Computed values

RuAl (CsCl prototype), Σ3 (111)[1-10] symmetric tilt grain boundary, Cl on Ru site, one solute atom per 0.62 nm²
functional: DFT-PBEsol
remark: not checked against measurements; the fracture surfaces are metastable
Rice-Wang change in work of separation per solute atom, solute at its most stable site on either fracture surface (negative if embrittling): -5.32 eV

Si, Mn_Si center, net spin 4 μB at charge -1 and 5 μB at charge -2
functional: DFT-r2SCAN
remark: one charge would lose its carrier to a band; such values missed their lab check
E_rel (q = -1, from the q = -2 geometry): 0.08 eV
dimensionless Huang–Rhys coupling constant S for the defect relaxing in charge state -1 from its charge -2 geometry: 4.4
effective phonon energy ħΩ in charge state -1, along the -1/-2 configuration coordinate: 19 meV
E_rel (q = -2, from the q = -1 geometry): 0.09 eV
dimensionless Huang–Rhys coupling constant S for the defect relaxing in charge state -2 from its charge -1 geometry: 4.7
effective phonon energy ħΩ in charge state -2, along the -1/-2 configuration coordinate: 19 meV

a-InGaZnO4 at a low density of 4.75 g/cm³, Zn atom (bonded to 4 O; 3.39 Å from the defect) at an O vacancy holding one H (charge +1; as H on metal; the missing O was bonded to 3 In; nearest metals In at 1.9 Å, In at 2.1 Å, In at 2.1 Å, Zn at 3.2 Å and Zn at 3.4 Å)
functional: LAK on r2SCAN geometries
remark: such values missed their lab check; a learned potential made the glass
nuclear quadrupole coupling constant C_Q of ⁶⁷Zn: -5.8 MHz

TiN(100) surface, no adsorbates or surface termination groups, reaction MoO2Cl* → MoO2* + Cl* (further dissociation; following MoO2Cl2 → MoO2Cl* + Cl*; the grafted Mo is bonded to one N and one Ti of the surface), 1.16 nm² cell
functional: transition-state theory on r2SCAN+rVV10
remark: not checked against measurements; other bonds change too
log10 of the rate constant in s⁻¹ at 100 °C: -3.5
log10 of the rate constant in s⁻¹ at 200 °C: 0.0
log10 of the rate constant in s⁻¹ at 300 °C: 2.3
log10 of the rate constant in s⁻¹ at 400 °C: 3.9

cubic Ir (space group Fm-3m), S_Ir at the 60° 1/2⟨110⟩ dislocation, Burgers vector 1/2⟨110⟩, line along ⟨110⟩, glide plane (111), one defect per 8.1 Å of line
functional: DFT-PBEsol
dNN(S) in the bulk: 2.31 Å
Löwdin atomic charge on S (bulk): 0.06 e

reaction Rh(acac)3(g) + 5 AlH(CH3)2(g) → RhAl(s) + 4 AlH2(CH3)(g) + 3 CH2CCHCCH(g) + 3 HCHO(g) + 3 CO(g) + 9 H2(g), acac: acetylacetonate
functional: ωB97M-V with measured sublimation enthalpies and rev-vdW-DF2's formation energy of the solid
remark: this method missed its lab check
enthalpy change of the reaction at 298 K: 18.92 eV

α-cristobalite SiO2(101) with 4.9 single silanols per nm², reaction O-GaMe2* + H2O → O-GaMe(OH)* + CH4 (co-reactant's ligand exchange; following O-H* + GaMe3 → O-GaMe2* + CH4; the grafted Ga is bonded to one O and one OH of the surface), 1.63 nm² cell
functional: transition-state theory on RPBE//r2SCAN+rVV10
remark: r2SCAN+rVV10 missed its lab check on barriers
log10 of the reaction rate per free site in s⁻¹ from the gas at 1 Torr and 100 °C: -6.7
log10 of the reaction rate per free site in s⁻¹ from the gas at 1 Torr and 200 °C: -5.0
log10 of the reaction rate per free site in s⁻¹ from the gas at 1 Torr and 300 °C: -3.9
log10 of the reaction rate per free site in s⁻¹ from the gas at 1 Torr and 400 °C: -3.2
log10 of the rate constant in s⁻¹ from the adsorbed state at 100 °C: -3.9
log10 of the rate constant in s⁻¹ from the adsorbed state at 200 °C: -0.7

the reaction Al(CH3)3* → Al(CH3)2* + CH3* on Mo(111)
functional: harmonic transition-state theory on optB88-vdW//rev-vdW-DF2
remark: the same calculation in rev-vdW-DF2 missed its lab check on barriers
log10 of the forward rate constant in s⁻¹ at 200 °C: 8.0
log10 of the forward rate constant in s⁻¹ at 300 °C: 8.8
log10 of the forward rate constant in s⁻¹ at 400 °C: 9.4
log10(k_rev/s⁻¹) at 300 °C, per site at unit coverages: 8.7
log10 γ at 300 °C, γ = reaction probability per gas-surface collision: 0.0

clean (-111) face of HfO2 in the monoclinic phase, intact adsorbed B2H6, coverage 0.76 per nm²
functional: r2SCAN on r2SCAN+rVV10 geometries
remark: at best metastable, as a reacted form is lower
E_vac(with adsorbate) − E_vac(without adsorbate): -0.26 eV

O2 adsorbate on Rh(211)
functional: detailed balance with unit sticking on r2SCAN+rVV10//rev-vdW-DF2
remark: the same calculation in rev-vdW-DF2 missed its lab check on binding energies; some starts fell apart, so it may be short-lived; the slab's lower magnetic state isn't used
log10 k_des (s⁻¹) at 200 °C: -5.9
log10 k_des (s⁻¹) at 300 °C: -2.0
log10 k_des (s⁻¹) at 400 °C: 0.7

77° (9 -5 -4 -3)/(-3 8 -5 -7) asymmetric GB in hcp Ru
functional: PBEsol + Landauer transport
remark: the same calculation in r2SCAN missed its lab check
specific resistance (resistance × area): 0.706 fΩ m²
average electron reflection coefficient, incident from the (9 -5 -4 -3) grain: 51.0 %
average electron reflection coefficient, incident from the (-3 8 -5 -7) grain: 54.6 %
Landauer conductance per unit area: 0.7479 ×10¹⁵ S/m²

CaF2(111), reaction CaBr* + F* → Ca vacancy + CaFBr(g) at a top Ca atom (originally bonded to 7 F), 1.52 nm² cell
functional: r2SCAN+rVV10
remark: not checked against measurements
desorption energy (E_des) of the etch product: 6.43 eV

reaction PH* → H* + P* on Ni/Si-terminated NiSi(010) (axes b < a < c)
functional: optB88-vdW//rev-vdW-DF2
remark: not checked against measurements
energy of reaction with all species adsorbed separately: -0.48 eV

surface reaction Al(CH3)3* + TaBr5* ⟶ Al(CH3)3Br* + TaBr4* on the Al-terminated Al3Ta(110) slab
functional: optB88-vdW//rev-vdW-DF2
remark: this method puts whole depositions too far uphill
energy of reaction with all species adsorbed separately: -0.87 eV

amorphous multicomponent oxide with In, Ga and Zn cations in a mole ratio of 3:1:1, O atom (neighbours Ga at 1.85 Å (which has 4 O), In at 2.09 Å (6 O), In at 2.10 Å (6 O)), defect-free, quenched sample 1, 1 eV broadening, energy scale calibrated to ZnO's measured peak
functional: LAK with a full core hole on r2SCAN geometries
remark: such values missed their lab check; a learned potential made the glass
X-ray absorption onset E_onset at the O K edge (0.25 Mb criterion): 531.96 eV
normalized first moment of the O K-edge XAS spectrum over 528–548 eV: 538.53 eV
O K-edge XAS peak position (1st of 2 peaks): 534.1 eV
photon energy of O K-edge absorption peak 2 of 2: 538.9 eV

bare Si0.5Ge0.5(100) in the p(2×2) buckled-dimer reconstruction, SiCl4 adsorbed, 1.22 nm² cell
functional: optB88-vdW//r2SCAN+rVV10
remark: not checked against measurements; one random arrangement of the alloy
molecular E_ads, negative for exothermic adsorption: -0.56 eV